At the DFT-PBEsol level, the band of the Hf-O stretch of OH bonded to Hf (mixed with the torsion of OH bonded to Hf; one mode per cell) at the reacting site before the step O-H* + SiMe3Cl → O-SiMe3* + HCl on (-111) facet of monoclinic HfO2 hydroxylated to 2.3 terminal and 2.3 bridging OH sites per nm² (1.3 nm² cell) (remark: such values missed their lab check in r2SCAN+rVV10) shows an ω_harm of 508 cm⁻¹. At the ωB97X-D3(BJ) level, gaseous TaClBr2⁻ (quartet, anion of: dibromochlorotantalum) shows a harmonic wavenumber of normal mode 1 of 6 in order of increasing frequency of 32 cm⁻¹, a harmonic wavenumber of normal mode 2 of 6 in order of increasing frequency of 46 cm⁻¹, a harmonic wavenumber of normal mode 3 of 6 in order of increasing frequency of 62 cm⁻¹, a harmonic wavenumber of normal mode 4 of 6 in order of increasing frequency of 212 cm⁻¹, a harmonic wavenumber of normal mode 5 of 6 in order of increasing frequency of 240 cm⁻¹ and a harmonic wavenumber of normal mode 6 of 6 in order of increasing frequency of 331 cm⁻¹. At the DFT-PBEsol level, the band of the O-H stretch of hydrogen-bonded OH bonded to Si (the 3rd highest in wavenumber of 3 such; one mode per cell) at the reacting site before the step O-H* + HfCl4 → O-HfCl3* + HCl on amorphous SiO2 with 4.1 OH per nm² (1.5 nm² cell) (remark: such values missed their lab check in r2SCAN+rVV10; one small patch, and a learned potential made the glass) shows an ω_harm of 3269 cm⁻¹. At the DFT-PBEsol level, the band of the skeletal bend at CH bonded to two C and Ru (mixed with the antisymmetric Ru-C stretch of CH bonded to two C and Ru; 2 modes per cell) at the reacting site after the step Si-H* + RuCp2 → Si-Ru(C5H5)* + CpH on H-terminated Si(100)-(2×1) (one H per dimer atom) (1.2 nm² cell) (remark: the product may have lower forms) shows an intensity-weighted harmonic frequency ΣI_iω_i/ΣI_i of 576 cm⁻¹. At the DFT-PBEsol level, the band of the antisymmetric Mo-F stretch of F bonded to Mo (mixed with the bend of OH bonded to two Al; the lower in wavenumber of 2 such; one mode per cell) at the reacting site after the step O-H* + MoF6 → O-MoF5* + HF on hydroxylated α-Al2O3(0001), with 15.3 bridging OH per nm² (1.4 nm² cell) (remark: such values missed their lab check in r2SCAN+rVV10; the product may have lower forms; less sure, as it couples to atoms that were held) shows an ω_harm of 537 cm⁻¹. According to RPBE at r2SCAN's lattice, the oxygen-carbon pair (ON–CSi) in beta-Si3N4 (charge +1, Cs symmetry, local vibrational mode: the highest of 3, mainly a stretch of N-C) has a harmonic vibrational wavenumber of 1284 cm⁻¹. According to PBEsol at r2SCAN's lattice, the magnesium-magnesium pair (MgSi–MgSi) in 4H-SiC (4H polytype, charge -1, C1 but nearly Cs symmetry, local vibrational mode: the highest of 3, mostly of atoms other than the defect's Mg, in a phonon gap) (remark: its lab check passed, but had no case like this; the ground state's spin is unsure) has a harmonic vibrational wavenumber of 671 cm⁻¹. At the rev-vdW-DF2 level, the band of the antisymmetric deformation of CH3 bonded to three Ru (the higher in wavenumber of 2 such; one mode per cell) at the reacting site before the step Me* + H* → CH4 (earlier: CH4 dissociates at a bond to H) on Ru(0001) (clean) (1.0 nm² cell) (remark: such values missed their lab check in r2SCAN+rVV10) shows an ω_harm of 1306 cm⁻¹. According to DFT-r2SCAN, the hydrogen-fluorine pair (H_{i}–F_{O}) in HfZrO4 [#7] (polar orthorhombic phase, Hf and Zr in alternate (001) planes, charge 0, at a 3-fold site of O, C1 symmetry, local vibrational mode: the 2nd highest of 3) has a harmonic vibrational wavenumber of 1218 cm⁻¹, a harmonic wavenumber for a supercell of 96 lattice sites with single-k-point sampling of 1200 cm⁻¹ and a wavenumber ν̃ in the harmonic approximation for ²H on the defect's H site of 889 cm⁻¹. At the HSE06 at r2SCAN's lattice level, the zinc-carbon pair (ZnGa–CO) in beta-Ga2O3 (charge +3, at a 4-fold site of Ga and a 3-fold site of O, C1 symmetry, local vibrational mode: the 2nd highest of 3) (remark: its lab check passed, but had no case like this) shows a harmonic vibrational wavenumber of 1434 cm⁻¹. According to DFT-PBEsol, the band of the symmetric C-H stretch of CH3 bonded to C (one mode per cell) at the reacting site after the step EtSH → SEt* + H* (EtSH dissociates at a bond to H) on Mo(110) (clean) (1.1 nm² cell) (remark: such values missed their lab check in r2SCAN+rVV10; the product may have lower forms) has an ω_harm of 2944 cm⁻¹. According to DFT-r2SCAN, the phosphorus-gallium pair (PGe–GaGe) in diamond-cubic Ge (at the measured lattice, charge 0, C3v symmetry, local vibrational mode: the 2nd highest of 2) has a harmonic vibrational wavenumber of 338 cm⁻¹ and a harmonic wavenumber for a supercell of 64 lattice sites with single-k-point sampling of 340 cm⁻¹. According to HSE06 at r2SCAN's lattice, the hydrogen-zinc pair (H_{i}–Zn_{Ga}) in wurtzite GaN [#186] (charge 0, C3v symmetry, local vibrational mode: the 3rd highest of 3, mostly of atoms other than the defect's H, in a phonon gap) (remark: its lab check passed, but had no case like this) has a harmonic vibrational wavenumber of 504 cm⁻¹.